First-principles data

## the gas-phase dissociative electron attachment e⁻ + MgF(NH2) → MgF⁻ + NH2
CCSD(T)//ωB97X-D3(BJ) results
remark: not checked against measurements
reaction threshold energy from thermochemistry at 0 K: 2.19 eV

## process AlOF(g) + e⁻ → AlF(g) + O⁺(g) + 2e⁻
r²SCAN-D4//ωB97X-D3(BJ) results
remark: not checked against measurements
reaction threshold energy from thermochemistry at 0 K: 18.03 eV

## the gas-phase dissociative electron attachment e⁻ + RhClBr2 → RhBr2⁻ + Cl
ωB97M-V//ωB97X-D3(BJ) results
remark: not checked against measurements; a ground state's spin is unsure
reaction threshold energy from thermochemistry at 0 K: -1.45 eV

## gas-phase dissociative ionization e⁻ + SiHMeCl → SiHCl⁺ + CH3 + 2 e⁻
PBE0-D3(BJ)//ωB97X-D3(BJ) results
remark: not checked against measurements
reaction threshold energy from thermochemistry at 0 K: 11.60 eV

## dissociative ionization of gas-phase SiF3I by electron impact to give SiF2I⁺ + F + 2e⁻
ωB97M-V//ωB97X-D3(BJ) results
remark: not checked against measurements
reaction threshold energy from thermochemistry at 0 K: 14.79 eV

## the gas-phase dissociative ionization e⁻ + 4-CF3C6H4NH2 → C7H5F3N⁺ (SMILES [NH]c1ccc(C(F)(F)F)cc1) + H + 2 e⁻, parent molecule: 4-(trifluoromethyl)aniline
B2GP-PLYP-D3(BJ)//ωB97X-D3(BJ) results
remark: this method's mean absolute error is over its lab check's limit
reaction threshold energy from thermochemistry at 0 K: 12.33 eV

## gas-phase ion-pair process e⁻ + SnH3(CF3) → SnH3⁺ + CF3⁻ + e⁻
CCSD(T)//ωB97X-D3(BJ) results
remark: not checked against measurements
reaction threshold energy from thermochemistry at 0 K: 8.73 eV

## dissociative attachment of a free electron to an isolated PdH molecule to form Pd⁻ and H
CCSD(T)//ωB97X-D3(BJ) results
remark: not checked against measurements
reaction threshold energy from thermochemistry at 0 K: 1.79 eV

## gas-phase ion-pair formation e⁻ + TeH(vinyl) → TeH⁻ + C2H3⁺ + e⁻
B2GP-PLYP-D3(BJ)//ωB97X-D3(BJ) results
remark: not checked against measurements
reaction threshold energy from thermochemistry at 0 K: 9.21 eV

## the gas-phase dissociative electron attachment e⁻ + CH2CN → CHCN⁻ + H, parent molecule: cyanomethyl radical
r²SCAN-D4//ωB97X-D3(BJ) results
remark: not checked against measurements
reaction threshold energy from thermochemistry at 0 K: 2.38 eV

## fragmentation of gaseous CH2FCF2 into CF2 and CH2F⁻ upon electron capture, parent molecule: 1,1,2-trifluoroethyl radical
CCSD(T)//ωB97X-D3(BJ) results
remark: not checked against measurements
reaction threshold energy from thermochemistry at 0 K: 2.15 eV

## gas-phase ion-pair formation e⁻ + B(NMe3) → B⁻ + NMe3⁺ + e⁻
CCSD(T)//ωB97X-D3(BJ) results
remark: not checked against measurements
reaction threshold energy from thermochemistry at 0 K: 8.48 eV

## dissociative ionization of gas-phase TeHBr by electron impact to give TeH⁺ + Br + 2e⁻
B2GP-PLYP-D3(BJ)//ωB97X-D3(BJ) results
remark: not checked against measurements
reaction threshold energy from thermochemistry at 0 K: 10.97 eV

## gas-phase dissociative electron attachment e⁻ + CF3CH=CHF → CF3 + CHF=CH⁻, parent molecule: (E)-1,3,3,3-tetrafluoropropene
CCSD(T)//ωB97X-D3(BJ) results
remark: not checked against measurements
reaction threshold energy from thermochemistry at 0 K: 3.23 eV

## the gas-phase dissociative ionization e⁻ + Hf(NCO) → Hf + NCO⁺ + 2 e⁻
CCSD(T)//ωB97X-D3(BJ) results
remark: not checked against measurements; an atom's spin-orbit lowering may be too small
reaction threshold energy from thermochemistry at 0 K: 17.00 eV

## gas-phase negative ion formation via e⁻ + SnF2(OH) → SnF(OH) + F⁻
r²SCAN-D4//ωB97X-D3(BJ) results
remark: not checked against measurements
reaction threshold energy from thermochemistry at 0 K: -0.39 eV